Calculated properties

[DFT (r2SCAN)] amorphous Ga-Zn oxide (Ga:Zn = 1:2), O atom (bonded to 1 Ga and 3 Zn; to 1 Ga and 2 Zn without the defect; 2.61 Å from the defect) at an O vacancy holding one H (charge -1; as H on metal; the missing O was bonded to 4 Zn; nearest metals Zn at 1.7 Å, Zn at 2.0 Å, Zn at 2.3 Å, Zn at 2.7 Å and Zn at 3.3 Å) (remark: such values missed their lab check; a learned potential made the glass; it may ionize in a larger cell; metals trap two of the electrons, and in HSE06 such forms are almost never as stable as charge +1; includes a lasting rearrangement of the glass; the sign means little, as η is near 1): C_Q(¹⁷O) = 2.59 MHz, EFG tensor asymmetry = 0.90
[LAK on r²SCAN geometries] a-InGaZnO (In:Ga:Zn = 2:3:1), O atom (bonded to 2 Ga and 1 Zn at 1.80 to 1.97 Å), no defects, quench #6 (remark: such values missed their lab check; a learned potential made the glass): C_Q(¹⁷O) = 5.04 MHz
[LAK on r²SCAN geometries] gallium zinc oxide (amorphous, 1 Ga per 1 Zn), O atom (bonded to 1 Ga and 2 Zn; to 2 Ga and 2 Zn without the defect; 3.22 Å from the defect) at an O vacancy holding two H (charge +2; as one H on metal and a hydroxyl; the missing O was bonded to 1 Ga and 2 Zn; nearest metals Ga at 1.7 Å, Zn at 2.1 Å, Zn at 2.1 Å, Zn at 2.9 Å and Zn at 3.8 Å) (remark: such values missed their lab check; a learned potential made the glass): C_Q(¹⁷O) = 3.81 MHz
[HSE06 on r²SCAN geometries] indium zinc oxide (amorphous, 5 In per 1 Zn), O atom (bonded to 4 In; 3.21 Å from the defect) at an O vacancy holding two H (charge +2; as one H on metal and a hydroxyl; the missing O was bonded to 3 In; nearest metals In at 1.9 Å, In at 2.2 Å, In at 2.7 Å, In at 3.1 Å and In at 3.3 Å) (remark: such values missed their lab check; a learned potential made the glass; the sign means little, as η is near 1): C_Q(¹⁷O) = -2.72 MHz
[r²SCAN with semicore states] a-InGaZnO (In:Ga:Zn = 2:1:3), O atom (bonded to 3 In and 1 Zn at 2.00 to 2.28 Å), no defects, quench #7 (remark: such values missed their lab check; a learned potential made the glass): C_Q(¹⁷O) = -1.84 MHz
[LAK on r²SCAN geometries] indium gallium oxide (amorphous, 1 In per 2 Ga), O atom (bonded to 3 Ga; 3.78 Å from the defect) at interstitial H (charge +1; as a hydroxyl; nearest metals Ga at 2.4 Å, Ga at 2.5 Å, In at 3.0 Å, Ga at 3.2 Å and Ga at 3.3 Å) (remark: such values missed their lab check; a learned potential made the glass; includes a lasting rearrangement of the glass): C_Q(¹⁷O) = 4.02 MHz
[LAK on r²SCAN geometries] amorphous Ga-Zn oxide (Ga:Zn = 5:1), O atom (bonded to 3 Ga; 3.54 Å from the defect) at an O vacancy with one H 2.1 Å away (charge -1; as H on metal; the missing O was bonded to 3 Ga; the metals nearest to the vacant site are Ga at 1.5 Å, Ga at 1.6 Å, Ga at 2.1 Å, Ga at 3.2 Å and Zn at 3.3 Å) (remark: such values missed their lab check; a learned potential made the glass; metals trap two of the electrons): C_Q(¹⁷O) = 5.18 MHz
[LAK on r²SCAN geometries] amorphous In-Zn oxide (In:Zn = 1:2), O atom (bonded to 4 Zn at 1.93 to 2.03 Å), defect-free, quenched sample 3 (remark: such values missed their lab check; a learned potential made the glass): C_Q(¹⁷O) = 1.18 MHz
[LAK on r²SCAN geometries] indium zinc oxide (amorphous, 2 In per 1 Zn), O atom (bonded to 3 In and 1 Zn; 2.82 Å from the defect) at an O vacancy (charge +2; the missing O was bonded to 3 In and 1 Zn; nearest metals In at 2.0 Å, Zn at 2.4 Å, In at 2.5 Å, In at 2.6 Å and Zn at 3.2 Å) (remark: such values missed their lab check; a learned potential made the glass): C_Q(¹⁷O) = -1.64 MHz
[LAK on r²SCAN geometries] a-InGaZnO (In:Ga:Zn = 5:1:6), O atom (bonded to 3 In and 1 Zn; 3.27 Å from the defect) at an O vacancy with one H 2.6 Å away (charge -1; as H on metal; the missing O was bonded to 2 In and 2 Zn; the metals nearest to the vacant site are In at 1.6 Å, In at 1.9 Å, Zn at 2.6 Å, Zn at 2.7 Å and Zn at 2.9 Å) (remark: such values missed their lab check; a learned potential made the glass; it may ionize in a larger cell; metals trap two of the electrons, and in HSE06 such forms are almost never as stable as charge +1): C_Q(¹⁷O) = 2.76 MHz
[HSE06 on r²SCAN geometries] amorphous In-Ga-Zn oxide (In:Ga:Zn = 1:3:6), O atom (bonded to 1 In, 1 Ga and 1 Zn; 2.56 Å from the defect) at interstitial H (charge -1; as H on metal; nearest metals Ga at 1.6 Å, Ga at 2.0 Å, Ga at 2.9 Å, In at 3.0 Å and Zn at 3.3 Å) (remark: such values missed their lab check; a learned potential made the glass; usually not the lowest form at this charge): C_Q(¹⁷O) = 5.41 MHz
[LAK on r²SCAN geometries] a-InGaZnO₄ obtained at a quenching rate of 270 K ps⁻¹, O atom (bonded to 3 Ga and 1 Zn; 3.04 Å from the defect) at an O vacancy with one H 3.5 Å away (charge -1; as H on metal; the missing O was bonded to 1 In and 3 Zn; the metals nearest to the vacant site are In at 1.6 Å, In at 1.8 Å, Zn at 2.0 Å, Zn at 3.6 Å and In at 3.9 Å) (remark: such values missed their lab check; a learned potential made the glass; metals trap two of the electrons, and in HSE06 such forms are almost never as stable as charge +1; includes a lasting rearrangement of the glass): C_Q(¹⁷O) = -3.25 MHz
[LAK on r²SCAN geometries] a-InGaZnO (In:Ga:Zn = 1:4:1), O atom (bonded to 1 Ga and 2 Zn; 2.90 Å from the defect) at an O vacancy holding one H (charge +1; as H on metal; the missing O was bonded to 1 In and 2 Ga; nearest metals Ga at 1.8 Å, Ga at 1.9 Å, In at 2.4 Å, Ga at 3.2 Å and Ga at 3.5 Å) (remark: such values missed their lab check; a learned potential made the glass): C_Q(¹⁷O) = 5.16 MHz
[DFT (r2SCAN)] gallium zinc oxide (amorphous, 1 Ga per 5 Zn), O atom (bonded to 1 Ga and 3 Zn; 2.64 Å from the defect) at an O vacancy (charge +2; the missing O was bonded to 4 Zn; nearest metals Zn at 2.1 Å, Zn at 2.4 Å, Zn at 2.5 Å, Zn at 2.5 Å and Zn at 3.0 Å) (remark: such values missed their lab check; a learned potential made the glass): C_Q(¹⁷O) = -0.66 MHz, EFG tensor asymmetry = 0.75
[HSE06 on r²SCAN geometries] indium zinc oxide (amorphous, 1 In per 5 Zn), O atom (bonded to 2 In and 1 Zn; 3.42 Å from the defect) at an O vacancy holding one H (charge -1; as H on metal; the missing O was bonded to 1 In and 3 Zn; nearest metals Zn at 1.9 Å, Zn at 2.0 Å, Zn at 2.1 Å, In at 2.6 Å and Zn at 3.1 Å) (remark: such values missed their lab check; a learned potential made the glass; metals trap two of the electrons, and in HSE06 such forms are almost never as stable as charge +1): C_Q(¹⁷O) = 5.61 MHz
[LAK on r²SCAN geometries] indium gallium oxide (amorphous, 1 In per 1 Ga), O atom (bonded to 2 In and 2 Ga at 1.92 to 2.17 Å), no defects, quench #6 (remark: such values missed their lab check; a learned potential made the glass; the sign means little, as η is near 1): C_Q(¹⁷O) = -1.78 MHz
[LAK on r²SCAN geometries] amorphous In-Ga oxide (In:Ga = 2:1), O atom (bonded to 4 In; 3.02 Å from the defect) at an O vacancy (charge 0; the missing O was bonded to 3 In and 1 Ga; nearest metals In at 2.0 Å, In at 2.1 Å, In at 2.1 Å, Ga at 2.3 Å and Ga at 4.0 Å) (remark: such values missed their lab check; a learned potential made the glass; it may ionize in a larger cell): C_Q(¹⁷O) = -1.39 MHz
[LAK on r²SCAN geometries] a-InGaZnO (In:Ga:Zn = 3:2:1), O atom (bonded to 2 In and 1 Ga; 3.55 Å from the defect) at an O vacancy (charge +2; the missing O was bonded to 2 In, 1 Ga and 1 Zn; nearest metals In at 2.4 Å, In at 2.5 Å, Ga at 2.6 Å, Zn at 2.9 Å and Zn at 3.0 Å) (remark: such values missed their lab check; a learned potential made the glass): C_Q(¹⁷O) = 3.55 MHz
[DFT (r2SCAN)] a-InGaZnO (In:Ga:Zn = 1:2:1), O atom (neighbours Ga at 1.85 Å (which has 4 O), Ga at 1.86 Å (5 O), Zn at 2.08 Å (4 O); 3.37 Å from the defect) at an O vacancy with one H 3.9 Å away (charge -1; as H on metal; the missing O was bonded to 1 In and 2 Ga; the metals nearest to the vacant site are In at 1.4 Å, Ga at 1.7 Å, Zn at 2.2 Å, Ga at 2.8 Å and Zn at 3.6 Å) (remark: such values missed their lab check; a learned potential made the glass; metals trap two of the electrons, and in HSE06 such forms are almost never as stable as charge +1): C_Q(¹⁷O) = 4.30 MHz, EFG tensor asymmetry = 0.60
[r²SCAN with semicore states] a-InGaZnO (In:Ga:Zn = 4:1:1), O atom (bonded to 2 In, 1 Ga and 1 Zn at 1.89 to 2.35 Å), no defects, quench #5 (remark: such values missed their lab check; a learned potential made the glass): C_Q(¹⁷O) = -1.31 MHz
[LAK on r²SCAN geometries] gallium zinc oxide (amorphous, 2 Ga per 1 Zn), O atom (bonded to 2 Ga and 1 Zn; 3.40 Å from the defect) at interstitial H (charge +1; as a hydroxyl; nearest metals Zn at 2.4 Å, Ga at 2.4 Å, Ga at 2.6 Å, Zn at 2.6 Å and Ga at 2.8 Å) (remark: such values missed their lab check; a learned potential made the glass; includes a lasting rearrangement of the glass): C_Q(¹⁷O) = 4.64 MHz
[DFT (r2SCAN)] a-InGaZnO (In:Ga:Zn = 10:1:1), O atom (bonded to 3 In and 1 Zn; 3.10 Å from the defect) at an O vacancy with one H 2.7 Å away (charge -1; as H on metal; the missing O was bonded to 3 In; the metals nearest to the vacant site are Ga at 1.6 Å, In at 2.1 Å, In at 2.1 Å, In at 2.2 Å and In at 3.9 Å) (remark: such values missed their lab check; a learned potential made the glass; it may ionize in a larger cell; metals trap two of the electrons, and in HSE06 such forms are almost never as stable as charge +1): C_Q(¹⁷O) = 2.37 MHz, EFG tensor asymmetry = 0.78
[LAK on r²SCAN geometries] a-InGaZnO (In:Ga:Zn = 2:1:2), O atom (bonded to 2 In, 1 Ga and 1 Zn; 3.35 Å from the defect) at an O vacancy with one H 3.5 Å away (charge -1; as H on metal; the missing O was bonded to 2 In and 1 Zn; the metals nearest to the vacant site are In at 1.6 Å, Zn at 1.7 Å, Zn at 1.8 Å, In at 3.6 Å and Zn at 4.0 Å) (remark: such values missed their lab check; a learned potential made the glass; metals trap two of the electrons, and in HSE06 such forms are almost never as stable as charge +1): C_Q(¹⁷O) = 2.19 MHz
[HSE06 on r²SCAN geometries] indium gallium oxide (amorphous, 1 In per 5 Ga), O atom (bonded to 3 Ga; 2.53 Å from the defect) at an O vacancy holding one H (charge -1; as H on metal; the missing O was bonded to 3 Ga; nearest metals Ga at 1.6 Å, Ga at 1.8 Å, Ga at 2.5 Å, Ga at 3.4 Å and Ga at 3.6 Å) (remark: such values missed their lab check; a learned potential made the glass; metals trap two of the electrons, and in HSE06 such forms are almost never as stable as charge +1): C_Q(¹⁷O) = 5.90 MHz